DFT results

orthorhombic RbCdHg$_{3}$As$_{3}$ (space group Pmm2)
functional: LAK
remark: doubtful: it includes the strain energy of another functional's geometry
mixing energy relative to RbHg$_{4}$As$_{3}$ and RbCd$_{4}$As$_{3}$ in the P4/mmm structure: 34.16 meV/atom